Simulation summary

formula; functional; remark; Gibbs free energy change on adsorption (harmonic) at 200 °C and 10 Pa [eV]; Gibbs free energy change on adsorption (harmonic) at 300 °C and 10 Pa [eV]; Gibbs free energy change on adsorption (harmonic) at 400 °C and 10 Pa [eV]
NbI4/NbSi2(10-12) (Si-terminated); r2SCAN+rVV10//rev-vdW-DF2; "the same calculation in rev-vdW-DF2 missed its lab check on binding energies; the surface itself rearranges"; -2.92; -2.62; -2.33
adsorbed SiFI3 on the Si-terminated (011) facet of PtSi (axes chosen so that b < a < c); rev-vdW-DF2; "this method missed its lab check on binding energies; a pose with a barely broken bond is lower; some starts fell apart, so it may be short-lived"; 0.72; 0.99; 1.25
HCl adsorbed on Al-terminated γ-TiAl(110); r2SCAN+rVV10//rev-vdW-DF2; "the same calculation in rev-vdW-DF2 missed its lab check on binding energies; the slab's lower magnetic state isn't used"; 0.70; 0.90; 1.09
CpH adsorbed on Al/Sc-terminated Al3Sc(111); r2SCAN+rVV10//rev-vdW-DF2; the same calculation in rev-vdW-DF2 missed its lab check on binding energies; 0.03; 0.30; 0.57
Cl(ads) on Cu(111); r2SCAN+rVV10//rev-vdW-DF2; the same calculation in rev-vdW-DF2 missed its lab check on binding energies; -2.68; -2.47; -2.27
SiBr2Cl2 adsorbed on Si-terminated TiSi(210) (axes b < c < a); r2SCAN+rVV10//rev-vdW-DF2; the same calculation in rev-vdW-DF2 missed its lab check on binding energies; 0.59; 0.84; 1.09
surface-bound Al(CH3CH(CH2)CH3)F2 on RhAl (110), Al/Rh-terminated; optB88-vdW//rev-vdW-DF2; the same calculation in rev-vdW-DF2 missed its lab check on binding energies; -0.72; -0.43; -0.15
TiF4 adsorbed on the Si-terminated C54 TiSi2(111) surface; rev-vdW-DF2; this method missed its lab check on binding energies; 0.86; 1.08; 1.28
HN(CH3)2/RuAl(100) (Al-terminated); optB88-vdW//rev-vdW-DF2; the same calculation in rev-vdW-DF2 missed its lab check on binding energies; 0.13; 0.38; 0.63
CH2NH* on Hf/N-terminated HfN(100); r2SCAN+rVV10//rev-vdW-DF2; the same calculation in rev-vdW-DF2 missed its lab check on binding energies; -1.22; -0.96; -0.71
HN(CH3)2* on Al/Ni-terminated NiAl(110); rev-vdW-DF2; this method missed its lab check on binding energies; 0.19; 0.44; 0.69
CH3C(CH3)NH* on N/Ti-terminated TiN(100); optB88-vdW//rev-vdW-DF2; the same calculation in rev-vdW-DF2 missed its lab check on binding energies; 0.15; 0.40; 0.65